Cd3 Cl8 V1 [R-3m]
functional: r2SCAN+U+rVV10
volume: 24 Å³/atom

15R-SiC [R3m]
functional: r2SCAN with spin–orbit coupling
valence spin splitting: 0.00 meV
conduction spin splitting: 0.00 meV

Ag2MnGeSe4 [Pmn21]
functional: r2SCAN+rVV10 shifted to the HSE06 gap
refractive index at long wavelengths: 2.70
electronic permittivity: 7.30
refractive index at 589 nm: 2.98
birefringence at long wavelengths: 0.095
birefringence at 589 nm: 0.483
onset of direct absorption at 1 per μm: 1.46 eV

Rb4CdSb2 [R-3m]
functional: r2SCAN+rVV10
calculated band gap: 1.0 eV

Ba1 Nb1 O6 Pa1 [P-31c]
functional: r²SCAN
field gradient Vzz (Ba): -2.45 ×10²¹ V/m²
field gradient's asymmetry (Ba): 0.00
quadrupole coupling size (Ba): 14.0 MHz
highest NQR line (Ba): 6.98 MHz
field gradient Vzz (Pa): 39.4 ×10²¹ V/m²
field gradient's asymmetry (Pa): 0.00

BiTe2 [C2/m]
functional: r2SCAN+rVV10 shifted to the HSE06 gap
calculated onset above band gap: 0.04 eV
onset of direct absorption at 10 per μm: 1.31 eV
direct absorption at 589 nm: 53 per μm
efficiency of an ideal solar cell 0.5 μm thick by direct absorption: 22.3 %

Gd2 Ge1 I2 [P-3m1]
functional: r2SCAN+rVV10
largest spin moment within a sphere: 7.06 μB

La3 O1 Sn1 [Pm-3m]
functional: r2SCAN+rVV10
nearest neighbours (La–O): 2.52 Å
nearest neighbours (La–Sn): 3.56 Å

Fe1 Mg2 O6 Ta1 [P2_1/m]
functional: r2SCAN+U
elastic constant (C11): 289 GPa
elastic constant (C12): 99.5 GPa
elastic constant (C13): 120 GPa
elastic constant (C22): 350 GPa
elastic constant (C23): 112 GPa
elastic constant (C33): 362 GPa

HfS2 [P63/mmc]
functional: r2SCAN+rVV10
electron mass (in the ab plane): 0.45 m_e
electron mass (along c): 0.87 m_e

ScV6Sn4 [R-3m]
functional: r²SCAN
remark: With all its spins parallel, the crystal lies 40 meV per spin above this order in r2SCAN, which is far more than in the model. So its spins don't follow the model, and none of these values can be relied on
Curie Weiss temperature: 2020 K

Sr2ZnInN [P21/m]
functional: r2SCAN+rVV10
interband ε2 (0.5 eV): 25
interband ε2 (0.75 eV): 22
interband ε2 (1 eV): 11
interband ε2 (1.25 eV): 9.7
interband ε2 (1.5 eV): 9.1
interband ε2 (2 eV): 8.3

Cs2AgCeCl6 [Fm-3m]
functional: r2SCAN+U
energy of formation: -2.2 eV/atom

Ga1 Hf2 Sb3 [P-4m2]
functional: r²SCAN
unscreened plasma energy of free electrons: 4.12 eV
least unscreened plasma energy over polarisations: 2.13 eV
lowest plasmon: 17.14 eV
sunlight absorbed by an opaque piece: 50 %
daylight through a 10 nm film: 28 %
width of hyperbolic range: 0.00 eV

C18H13BrN2O2 [Pc]
functional: r2SCAN with spin–orbit coupling
valence spin splitting: 0.00 meV
conduction spin splitting: 0.00 meV

beta-AgVO3 [Cm]
functional: r2SCAN shifted to the HSE06 gap
refractive index at long wavelengths: 2.45
electronic permittivity: 6.01
refractive index at 589 nm: 2.63
birefringence at long wavelengths: 0.187
birefringence at 589 nm: 0.241
Abbe number: 9.3

Ba1 La1 Mg1 Nb1 O6 [F-43m]
functional: r²SCAN
field gradient Vzz (Ba): 0.00 ×10²¹ V/m²
field gradient Vzz (La): 0.00 ×10²¹ V/m²
field gradient Vzz (Mg): 0.00 ×10²¹ V/m²
field gradient Vzz (Nb): 0.00 ×10²¹ V/m²
field gradient Vzz (O): 3.27 ×10²¹ V/m²
field gradient's asymmetry (O): 0.02

Cu1 Sr1 Zn11 [C2/m]
functional: r²SCAN
mean Bader basin volume (Sr): 17.7 Å³
mean Bader basin volume (Cu): 14.3 Å³
mean Bader basin volume (Zn): 15.5 Å³

Al2 Ba1 O6 Te1 [C2/c]
functional: r²SCAN
bulk modulus: 66 GPa

H2 I1 Tl1 [Pmmn]
functional: r2SCAN shifted to the HSE06 gap with spin–orbit coupling
refractive index at 589 nm (along a): 2.56
refractive index at 589 nm (along b): 2.53
refractive index at 589 nm (along c): 2.26

C4H4N6S2 [C2/c]
functional: r2SCAN+rVV10
electron mass (at 17° from the normal to the bc plane): 4.3 m_e
electron mass (along b): 21 m_e

Cl8 Si3 [F-43c]
functional: r2SCAN+rVV10
energy of formation: -1.3 eV/atom

Rb3Dy2BiTe6 [C2/m]
functional: r2SCAN+rVV10 shifted to the HSE06 gap
remark: 4f levels left out
onset of direct absorption at 1 per μm: 2.95 eV
calculated onset above band gap: 0.28 eV
onset of direct absorption at 10 per μm: 2.95 eV
direct absorption at 589 nm: 0.00 per μm
efficiency of an ideal solar cell 0.5 μm thick by direct absorption: 4.6 %

Hf1 O3 Sr1 [R-3]
functional: r²SCAN
hydrostatic bulk modulus: 123 GPa

Cd1 Cl3 K1 [Pnma]
functional: r2SCAN+rVV10
mean Bader basin volume (K): 20.3 Å³
mean Bader basin volume (Cd): 15.9 Å³
mean Bader basin volume (Cl): 29.7 Å³

C18H20N8O2Pd [P-1]
functional: r2SCAN+rVV10
calculated band gap: 2.7 eV

C1 O5 Y6 [C2/m]
functional: HSE
calculated band gap: 0.0 eV

ScTi3Rh4 [P4/mmm]
functional: r²SCAN
absorption of a small sphere in water (400 to 700 nm): 12 μm²/μm³
absorption of a small sphere in water (700 to 1350 nm): 6.0 μm²/μm³

K2 Li1 P2 Ti1 [Ibam]
functional: r²SCAN
distance to the next valence band of its spin: 0.00 eV

Fr5PuO6 [C2/m]
functional: r2SCAN+rVV10 shifted to the HSE06 gap
refractive index at long wavelengths: 1.99
electronic permittivity: 3.96
refractive index at 589 nm: 2.06
birefringence at long wavelengths: 0.030
birefringence at 589 nm: 0.034
Abbe number: 17

Br8 Ga2 In1 Rb1 [P-3]
functional: r2SCAN+rVV10
volume: 35 Å³/atom

Ga4 Ir5 Ru1 [P4/mmm]
functional: r²SCAN
mean Bader basin volume (Ru): 13.3 Å³
mean Bader basin volume (Ir): 17.3 Å³
mean Bader basin volume (Ga): 9.9 Å³